Simulation summary

[DFT (r2SCAN)] L21 TiRu2Al: bulk modulus = 226 GPa
[MACE-MPA-0 (machine-learned potential)] ZnSiO3 (Imm2): lowest optical phonon at the zone centre (negative if imaginary) = 100.9 cm⁻¹
[r2SCAN+rVV10] ZrWSe2Te2 (P3m1): density of states within about 0.2 eV of the Fermi level = 0.393 states/eV per atom
[DFT-PBE] L12 Pt3Zn (Pm-3m) (remark: doubtful): mean Fermi velocity = 4.082 10⁵ m/s